With DFT-HSE06, we obtain for FeCo5Pd2 (11-20) (No. 156) (6.4 Å film) (remark: doubtful: it includes the strain energy of another functional's geometry) an E_surf of 1.4 J m-2.
Calculations on a (110) film of CuGeP2 (about 8 Å thick (on the ordered crystal's own axes)) with SOGGA yield a density of electronic states g(E) within roughly 0.2 eV on either side of the Fermi level of 0.330 states/eV per atom.
Calculations on BaCo2Ge2 (100) (No. 139) (5.9 Å film) with DFT-r2SCAN yield a density of electronic states g(E) within roughly 0.2 eV on either side of the Fermi level of 0.613 states/eV per atom.
Calculations on a substitutional B impurity at the C site in ZrTiCSe (No. 186) (1 in 8) with TM yield a density of electronic states g(E) within roughly 0.4 eV on either side of the Fermi level of 0.283 states/eV per atom.